a-Si<sub>3</sub>N<sub>4</sub> surface bearing 4.3 NH<sub>2</sub> groups and 4.3 NH groups per nm², reaction N-H* + HfCp(NMe2)3 → N-Hf(C5H5)(NMe2)2* + HNMe2 (HfCp(NMe2)3 = (cyclopentadienyl)tris(dimethylamido)hafnium) at a full inhibitor layer of CF3COOH (bound by CF3COOH + NH2* → C2O2F3* + NH3; 3.4 per nm²), 1.16 nm² surface unit cell
functional: HSE06-D3(BJ)//r2SCAN+rVV10
remark: not checked against measurements; its edge-sharing tetrahedra may be unusually reactive; one patch of a glass that a learned potential made; the slab has a lower form
reaction energy (from the separated reactants to the separated products): 0.84 eV

amorphous In-Ga oxide (In:Ga = 1:1), O atom (bonded to 4 In; 3.79 Å from the defect) at interstitial H (charge +1; as a hydroxyl; nearest metals Ga at 2.5 Å, Ga at 2.7 Å, In at 2.7 Å, In at 2.7 Å and Ga at 2.8 Å)
functional: r2SCAN meta-GGA
remark: not checked against measurements; a learned potential made the glass; without the cell's charged background, about 0.2 eV higher per unit of positive charge; with the core hole its sign may differ
initial-state O 1s binding-energy shift (relative to its element's mean in the defect-free film): 0.09 eV
initial-state O 1s binding-energy shift (relative to the same atom without the defect): -0.06 eV

HF on TiN(111) with θ(O) = 1 ML in the next N lattice positions and θ(H) = 1/3 ML on top of the O, 1.08 intact molecules per nm²
functional: RPA@PBEsol//r2SCAN+rVV10
remark: not checked against measurements; an idealized termination
adsorption energy (negative if bound): -0.50 eV

zinc- and hafnium-codoped wurtzite Al<sub>0.67</sub>Sc<sub>0.33</sub>N, with 8.33% and 8.33% of cation sites occupied, respectively, σ = 0, single SQS configuration, Al<sub>24</sub>Sc<sub>16</sub>Hf<sub>4</sub>Zn<sub>4</sub>N<sub>48</sub>
functional: DFT-LDA
remark: not checked against measurements
lattice constant a: 3.334 Å
lattice constant c: 4.799 Å